{"formula": "underdense amorphous InGaZnO4 of density 5.53 g/cm³", "case": "H atom (neighbours In at 1.68 Å (which has 3 O); nearest O at 2.36 and 2.58 Å) at an O vacancy with one H 2.4 Å away (charge 0; as H on metal; the missing O was bonded to 2 In and 1 Zn; the metals nearest to the vacant site are In at 1.9 Å, In at 2.3 Å, Zn at 2.4 Å, In at 3.2 Å and Zn at 3.3 Å)", "xc": "LAK on r²SCAN geometries", "remark": "not checked against measurements; a learned potential made the glass; this form is never the stable one in HSE06", "¹H a_iso [MHz]": 80.6, "A_min(¹H) (hyperfine principal value of smallest magnitude) [MHz]": 79.3, "second-strongest principal hyperfine coupling to the hydrogen-1 nucleus [MHz]": 79.6, "principal hyperfine parameter Aii of ¹H (largest in magnitude) [MHz]": 83.1}